Calculated properties

(111) surface of copper, initially bare, with 13.7 sulfur atoms added per square nanometer, recoil ejection of S from the surface, 7.492 eV primary knock-on atom S in the topmost position, 4 S–Cu bonds to the slab, directed along the normal toward vacuum, 0.66 nm² cell, 0 K, one simulation by r2SCAN molecular dynamics => local moment μ_S (within atomic spheres, t = 127.1 fs) 1.07 μB